First-principles data

ScHCl (space group R-3m, no. 166), W replacing Sc, 1/8 substitution
functional: rev-vdW-DF2
density of electronic states g(E) within roughly 0.4 eV on either side of the Fermi level: 0.365 states/eV per atom

Mn2PdAu3 (space group Cmmm, no. 65), neutral Mn vacancy defect, 36-site supercell
functional: r²SCAN+rVV10
density of electronic states g(E) within roughly 0.4 eV on either side of the Fermi level: 0.358 states/eV per atom
spin polarisation near the Fermi level: -1.34 %
total spin magnetic moment of the cell: 4.564 Bohr magnetons
maximum atom-resolved spin moment: 4.413 Bohr magnetons